Calculated properties

- ordered MgTe₀.₂₅Se₀.₇₅ [#31], temperature: 300, mass of: Mg, mass: 112.4: Boltzmann equation in r2SCAN+rVV10, with Mg's mass set to 112.4 orientation-averaged phonon thermal conductivity at 300 K from the Boltzmann transport equation using r²SCAN and a modified mass for one element 6.59 W/(m·K), largest eigenvalue of κ_lat (r2SCAN, phonon BTE, T = 300 K, one element's mass altered) 6.94 W/(m·K), smallest principal component of the lattice thermal conductivity tensor at 300 K from the Boltzmann transport equation with r²SCAN and a modified mass for one element 6.38 W/(m·K), κL,max/κL,min at 300 K (r²SCAN, BTE, mass of one element modified) 1.09, orientationally averaged lattice thermal conductivity κl at 300 K with monoisotopic elements and mass substitution on one species (Peierls–Boltzmann equation, r2SCAN) 6.85 W/(m·K), average frequency-normalised phonon broadening at 300 K from Boltzmann transport in r2SCAN with a modified mass for one element 1.29 %
- Zr3WN6 [Cmc21], temperature: 300, mass of: Zr, mass: 47.9: Boltzmann equation in r2SCAN, with Zr's mass set to 47.9 orientation-averaged phonon thermal conductivity at 300 K from the Boltzmann transport equation using r²SCAN and a modified mass for one element 6.73 W/(m·K), largest eigenvalue of κ_lat (r2SCAN, phonon BTE, T = 300 K, one element's mass altered) 8.39 W/(m·K), smallest principal component of the lattice thermal conductivity tensor at 300 K from the Boltzmann transport equation with r²SCAN and a modified mass for one element 4.54 W/(m·K), κL,max/κL,min at 300 K (r²SCAN, BTE, mass of one element modified) 1.85, orientationally averaged lattice thermal conductivity κl at 300 K with monoisotopic elements and mass substitution on one species (Peierls–Boltzmann equation, r2SCAN) 6.77 W/(m·K), average frequency-normalised phonon broadening at 300 K from Boltzmann transport in r2SCAN with a modified mass for one element 1.60 %
- B20 RuGe, temperature: 300, mass of: Ge, mass: 28.1: Boltzmann equation in r2SCAN, with Ge's mass set to 28.1 orientation-averaged phonon thermal conductivity at 300 K from the Boltzmann transport equation using r²SCAN and a modified mass for one element 12.16 W/(m·K), largest eigenvalue of κ_lat (r2SCAN, phonon BTE, T = 300 K, one element's mass altered) 12.16 W/(m·K), smallest principal component of the lattice thermal conductivity tensor at 300 K from the Boltzmann transport equation with r²SCAN and a modified mass for one element 12.16 W/(m·K), κL,max/κL,min at 300 K (r²SCAN, BTE, mass of one element modified) 1.00, orientationally averaged lattice thermal conductivity κl at 300 K with monoisotopic elements and mass substitution on one species (Peierls–Boltzmann equation, r2SCAN) 12.66 W/(m·K), average frequency-normalised phonon broadening at 300 K from Boltzmann transport in r2SCAN with a modified mass for one element 0.76 %
- monoclinic Cu₂SiS₃, temperature: 300, mass of: S, mass: 127.6: Boltzmann equation in r2SCAN, with S's mass set to 127.6 orientation-averaged phonon thermal conductivity at 300 K from the Boltzmann transport equation using r²SCAN and a modified mass for one element 4.52 W/(m·K), largest eigenvalue of κ_lat (r2SCAN, phonon BTE, T = 300 K, one element's mass altered) 5.10 W/(m·K), smallest principal component of the lattice thermal conductivity tensor at 300 K from the Boltzmann transport equation with r²SCAN and a modified mass for one element 4.16 W/(m·K), κL,max/κL,min at 300 K (r²SCAN, BTE, mass of one element modified) 1.22, orientationally averaged lattice thermal conductivity κl at 300 K with monoisotopic elements and mass substitution on one species (Peierls–Boltzmann equation, r2SCAN) 4.55 W/(m·K), average frequency-normalised phonon broadening at 300 K from Boltzmann transport in r2SCAN with a modified mass for one element 2.42 %
- YAgO₂ [#194], temperature: 300, mass of: Ag, mass: 197.0: Boltzmann equation in r2SCAN, with Ag's mass set to 197 orientation-averaged phonon thermal conductivity at 300 K from the Boltzmann transport equation using r²SCAN and a modified mass for one element 16.27 W/(m·K), largest eigenvalue of κ_lat (r2SCAN, phonon BTE, T = 300 K, one element's mass altered) 22.08 W/(m·K), smallest principal component of the lattice thermal conductivity tensor at 300 K from the Boltzmann transport equation with r²SCAN and a modified mass for one element 13.36 W/(m·K), κL,max/κL,min at 300 K (r²SCAN, BTE, mass of one element modified) 1.65, orientationally averaged lattice thermal conductivity κl at 300 K with monoisotopic elements and mass substitution on one species (Peierls–Boltzmann equation, r2SCAN) 16.46 W/(m·K), average frequency-normalised phonon broadening at 300 K from Boltzmann transport in r2SCAN with a modified mass for one element 1.54 %
- Ta₂Ni₃S₈ [#55], temperature: 300, mass of: S, mass: 79.0: Boltzmann equation in r2SCAN, with S's mass set to 79 orientation-averaged phonon thermal conductivity at 300 K from the Boltzmann transport equation using r²SCAN and a modified mass for one element 11.12 W/(m·K), largest eigenvalue of κ_lat (r2SCAN, phonon BTE, T = 300 K, one element's mass altered) 25.58 W/(m·K), smallest principal component of the lattice thermal conductivity tensor at 300 K from the Boltzmann transport equation with r²SCAN and a modified mass for one element 3.40 W/(m·K), κL,max/κL,min at 300 K (r²SCAN, BTE, mass of one element modified) 7.52, orientationally averaged lattice thermal conductivity κl at 300 K with monoisotopic elements and mass substitution on one species (Peierls–Boltzmann equation, r2SCAN) 11.31 W/(m·K), average frequency-normalised phonon broadening at 300 K from Boltzmann transport in r2SCAN with a modified mass for one element 0.64 %
- orthorhombic germanium monosulfide, temperature: 300, mass of: S, mass: 72.6: Boltzmann equation in r2SCAN+rVV10, with S's mass set to 72.6 orientation-averaged phonon thermal conductivity at 300 K from the Boltzmann transport equation using r²SCAN and a modified mass for one element 5.46 W/(m·K), largest eigenvalue of κ_lat (r2SCAN, phonon BTE, T = 300 K, one element's mass altered) 10.61 W/(m·K), smallest principal component of the lattice thermal conductivity tensor at 300 K from the Boltzmann transport equation with r²SCAN and a modified mass for one element 1.63 W/(m·K), κL,max/κL,min at 300 K (r²SCAN, BTE, mass of one element modified) 6.52, orientationally averaged lattice thermal conductivity κl at 300 K with monoisotopic elements and mass substitution on one species (Peierls–Boltzmann equation, r2SCAN) 5.65 W/(m·K), average frequency-normalised phonon broadening at 300 K from Boltzmann transport in r2SCAN with a modified mass for one element 1.07 %
- Mg₂HgSe₃ [#9], temperature: 300, mass of: Hg, mass: 24.3: Boltzmann equation in r2SCAN, with Hg's mass set to 24.3 orientation-averaged phonon thermal conductivity at 300 K from the Boltzmann transport equation using r²SCAN and a modified mass for one element 4.60 W/(m·K), largest eigenvalue of κ_lat (r2SCAN, phonon BTE, T = 300 K, one element's mass altered) 4.88 W/(m·K), smallest principal component of the lattice thermal conductivity tensor at 300 K from the Boltzmann transport equation with r²SCAN and a modified mass for one element 4.44 W/(m·K), κL,max/κL,min at 300 K (r²SCAN, BTE, mass of one element modified) 1.10, orientationally averaged lattice thermal conductivity κl at 300 K with monoisotopic elements and mass substitution on one species (Peierls–Boltzmann equation, r2SCAN) 4.66 W/(m·K), average frequency-normalised phonon broadening at 300 K from Boltzmann transport in r2SCAN with a modified mass for one element 2.53 %
- Ag₂CrO₂ [#164], temperature: 300, mass of: Ag, mass: 300.0: Boltzmann equation in r2SCAN, with Ag's mass set to 300 (remark: without scattering by electrons or spins; metallic, and in good metals electrons carry most of the heat; the lattice part leaves out scattering by electrons, so may be too high) orientation-averaged phonon thermal conductivity at 300 K from the Boltzmann transport equation using r²SCAN and a modified mass for one element 15.05 W/(m·K), largest eigenvalue of κ_lat (r2SCAN, phonon BTE, T = 300 K, one element's mass altered) 21.54 W/(m·K), smallest principal component of the lattice thermal conductivity tensor at 300 K from the Boltzmann transport equation with r²SCAN and a modified mass for one element 2.06 W/(m·K), κL,max/κL,min at 300 K (r²SCAN, BTE, mass of one element modified) 10.44, orientationally averaged lattice thermal conductivity κl at 300 K with monoisotopic elements and mass substitution on one species (Peierls–Boltzmann equation, r2SCAN) 15.29 W/(m·K), κL along a at 300 K (BTE, r2SCAN, one element's mass modified) 21.54 W/(m·K)
- Mg₂CdZnS₄ [#31], temperature: 300, mass of: Mg, mass: 88.9: Boltzmann equation in r2SCAN, with Mg's mass set to 88.9 orientation-averaged phonon thermal conductivity at 300 K from the Boltzmann transport equation using r²SCAN and a modified mass for one element 12.13 W/(m·K), largest eigenvalue of κ_lat (r2SCAN, phonon BTE, T = 300 K, one element's mass altered) 12.93 W/(m·K), smallest principal component of the lattice thermal conductivity tensor at 300 K from the Boltzmann transport equation with r²SCAN and a modified mass for one element 11.35 W/(m·K), κL,max/κL,min at 300 K (r²SCAN, BTE, mass of one element modified) 1.14, orientationally averaged lattice thermal conductivity κl at 300 K with monoisotopic elements and mass substitution on one species (Peierls–Boltzmann equation, r2SCAN) 12.92 W/(m·K), average frequency-normalised phonon broadening at 300 K from Boltzmann transport in r2SCAN with a modified mass for one element 1.00 %
- Sn(SO4)2 [C2/c], temperature: 300, mass of: Sn, mass: 72.6: Boltzmann equation in r2SCAN+rVV10, with Sn's mass set to 72.6 orientation-averaged phonon thermal conductivity at 300 K from the Boltzmann transport equation using r²SCAN and a modified mass for one element 1.70 W/(m·K), largest eigenvalue of κ_lat (r2SCAN, phonon BTE, T = 300 K, one element's mass altered) 3.32 W/(m·K), smallest principal component of the lattice thermal conductivity tensor at 300 K from the Boltzmann transport equation with r²SCAN and a modified mass for one element 0.80 W/(m·K), κL,max/κL,min at 300 K (r²SCAN, BTE, mass of one element modified) 4.15, orientationally averaged lattice thermal conductivity κl at 300 K with monoisotopic elements and mass substitution on one species (Peierls–Boltzmann equation, r2SCAN) 1.70 W/(m·K), average frequency-normalised phonon broadening at 300 K from Boltzmann transport in r2SCAN with a modified mass for one element 3.60 %
- wurtzite-derived Mg₂SbN₃, temperature: 300, mass of: Sb, mass: 50.9: Boltzmann equation in r2SCAN, with Sb's mass set to 50.9 orientation-averaged phonon thermal conductivity at 300 K from the Boltzmann transport equation using r²SCAN and a modified mass for one element 55.48 W/(m·K), largest eigenvalue of κ_lat (r2SCAN, phonon BTE, T = 300 K, one element's mass altered) 64.06 W/(m·K), smallest principal component of the lattice thermal conductivity tensor at 300 K from the Boltzmann transport equation with r²SCAN and a modified mass for one element 49.41 W/(m·K), κL,max/κL,min at 300 K (r²SCAN, BTE, mass of one element modified) 1.30, orientationally averaged lattice thermal conductivity κl at 300 K with monoisotopic elements and mass substitution on one species (Peierls–Boltzmann equation, r2SCAN) 58.39 W/(m·K), average frequency-normalised phonon broadening at 300 K from Boltzmann transport in r2SCAN with a modified mass for one element 0.44 %